When O₂SSeTe₂ (Pm, no. 6) is calculated with DFT-r2SCAN, the mean electron mass is 0.28 m_e. We ran DFT-r2SCAN on Al2Se3 (Pna21) (+1.6% uniaxial strain along [100], other dimensions held) and found that its mean electron mass is 0.17 m_e. When CCa₂Ni₆Sn (R3̄m, no. 166) ((0001) biaxial strain, ε = -1.2%) is calculated with DFT-r2SCAN, the strain normal to the (0001) plane is 1.173 %. We ran DFT-PBEsol on Co₄GaMn₃ (P4/mmm, no. 123) and found that its density of states within about 0.4 eV of the Fermi level is 0.679 states/eV per atom, its spin polarisation near the Fermi level is 72.31 % and its largest spin moment on one atom is 2.833 μB. We ran DFT-r2SCAN on ordered Ta₀.₂₅Nb₀.₇₅P (P2₁/m, no. 11) (under 3 GPa pressure) and found that its computed band gap is 0.0 eV. We ran DFT-r2SCAN on MgIn2ZrN4 (Pmm2) and found that its density is 5.897 g/cm³, its mean distance to the nearest neighbour is 2.113 Å, its lattice constant a is 3.768 Å, its lattice constant b is 4.655 Å, its lattice constant c is 6.441 Å and its mean distance from the Zr site to its 5 nearest neighbours is 2.199 Å. We ran WC on Au₂CdGeS₄ (Pmn2₁, no. 31) (remark: doubtful) and found that its hole mass (harmonic mean over directions) is 0.740 m_e. We ran DFT-PBEsol on Ga4As3Bi (Amm2) (Pm order) and found that its volume is 25 Å³/atom. We ran DFT-r2SCAN on Ga₃MnSr (Pm3̄m, no. 221) and found that its elastic Debye temperature is 311.0 K. We ran CHGNet 0.3.0 (machine-learned potential) on ordered Ba₀.₅Ca₀.₅RhO₄ (C2, no. 5) (remark: without LO-TO splitting) and found that its top optical phonon is 617 cm-1. We ran RPA@PBEsol on Fe₃N₄Ni (P4̄3m, no. 215) (remark: doubtful: it includes the strain energy of another functional's geometry) and found that its energy of formation is 0.2 eV/atom. When ordered Sn₁.₂₅Si₀.₇₅C (P3m1, no. 156) is calculated with DFT-r2SCAN, the volume is 18 Å³/atom.